Ti2SnS4Te2 (#8)
functional: LDA
remark: doubtful: it includes the strain energy of another functional's geometry
heat of formation: -0.85 eV/atom

Sc2HfZr3Zn6 (I4mm), +1% biaxial strain in the (001) plane
functional: HISS
calculated energy band gap: 0.00 eV

LaIrCu (#74)
functional: HSE06
remark: without LO-TO splitting
maximum zone-center phonon frequency (no LO-TO splitting): 244 cm^-1

Pb4MgSeTe4 (#139)
functional: GFN1-xTB (tight binding)
volume: 28.5 Å³/atom

TlHgSbBr6 (#149)
functional: PET-OMAD-S (machine-learned potential)
second-order elastic constant C44: 5.84 GPa
Poisson's ratio ν_H in the Hill approximation: 0.377
speed of sound (longitudinal, polycrystalline): 2.064 km/s
aggregate shear-wave velocity V_S: 0.918 km/s
elastic-constant Debye temperature T_D: 94.25 K

C8H16N2O8S2 (#2), P = 3 GPa
functional: rVV10
remark: doubtful: the cell isn't fully relaxed
conduction-band effective mass: 3.69 mₑ

Rb2MgZnF6 (Fm-3m), on the lattice of Rb2MgCdF6
functional: PET-MAD-S 1.6 (machine-learned potential)
Voigt–Reuss–Hill shear modulus: 29.15 GPa
VRH Young's modulus: 72.91 GPa
second-order elastic constant C11: 74.17 GPa
second-order elastic constant C12: 36.03 GPa
second-order elastic constant C44: 38.74 GPa
Poisson's ratio ν_H in the Hill approximation: 0.251

Hf2VSi2 (#127)
functional: PET-OMat-S (machine-learned potential)
Voigt–Reuss–Hill shear modulus: 104.4 GPa
VRH Young's modulus: 253.3 GPa
second-order elastic constant C11: 269.4 GPa
second-order elastic constant C12: 101.8 GPa
second-order elastic constant C13: 86.06 GPa
second-order elastic constant C33: 242.2 GPa

Ba2PbTiO6 (#225), +3% biaxial strain parallel to (001), zero out-of-plane strain
functional: GLLB-SC
remark: doubtful
conduction-band effective mass: 0.42 mₑ

Fe5Sn2Si (Cmmm)
functional: r²SCAN
remark: not the ground state; doubtful: it relaxed to a cell whose proportions differ from the given one's by over 8%
heat of formation: 0.28 eV/atom

SnSi5 (#164)
functional: GGA-PBEsol
D(E) averaged from about 0.4 eV below to about 0.4 eV above E_F: 0.226 states/eV per atom

SeO2Cl2 (Fdd2)
functional: BLYP+D3(BJ)
remark: doubtful: it relaxed to a cell whose proportions differ from the given one's by over 8%
harmonic average of the effective mass of holes over crystal directions: 3.191 mₑ